DFT results

LAK gives Ni2CuAl3 (No. 99) a mean density of states in a window of roughly ±0.2 eV centred on E_F of 0.351 states/eV per atom.

PBEsol gives TaOS (No. 65) a mean density of states in a window of roughly ±0.2 eV centred on E_F of 0.510 states/eV per atom.

SCAN gives HfZr2TiN4 (No. 12) (uniaxially strained by +1% along [001]) a mean density of states in a window of roughly ±0.2 eV centred on E_F of 0.365 states/eV per atom.

PBEsol predicts that hcp Ru (No. 194) (external pressure of 4 GPa) has a mean density of states in a window of roughly ±0.2 eV centred on E_F of 0.752 states/eV per atom, a mean magnitude of the group velocity on the Fermi surface of 7.105 10⁵ m/s and a melting point of 2826 K. As measured, Ru (cph, P63/mmc) at ambient pressure has a melting point of 2310 °C.

PBE predicts that Ti2NbTa2C5 (No. 160) (+0.5% biaxial strain parallel to (10-10)) has a mean density of states in a window of roughly ±0.2 eV centred on E_F of 0.312 states/eV per atom, an elastic strain energy of 0.989 meV atom⁻¹ and a mean in-plane stress (negative in compression) of 3.037 GPa.

PBE predicts that Fe3Mn (No. 221) (remark: doubtful) has a mean density of states in a window of roughly ±0.2 eV centred on E_F of 1.646 states/eV per atom and a mean magnitude of the group velocity on the Fermi surface of 2.854 10⁵ m/s.

WC gives NbN (No. 225) a mean density of states in a window of roughly ±0.2 eV centred on E_F of 0.454 states/eV per atom and a mean magnitude of the group velocity on the Fermi surface of 8.686 10⁵ m/s.

PW91 gives Nb2Mo4IrPt (No. 6) a mean density of states in a window of roughly ±0.2 eV centred on E_F of 1.165 states/eV per atom.

LAK gives GeTaCSn (No. 156) a mean density of states in a window of roughly ±0.2 eV centred on E_F of 0.613 states/eV per atom.

r2SCAN predicts that Ba2PbNbO6 (No. 123) has a mean density of states in a window of roughly ±0.2 eV centred on E_F of 0.053 states/eV per atom.

AM05 gives B2 RuAl (No. 221) a mean density of states in a window of roughly ±0.2 eV centred on E_F of 0.787 states/eV per atom and a mean magnitude of the group velocity on the Fermi surface of 5.628 10⁵ m/s.

r2SCAN predicts that NaCa (P4/mmm) has a mean density of states in a window of roughly ±0.2 eV centred on E_F of 0.718 states/eV per atom.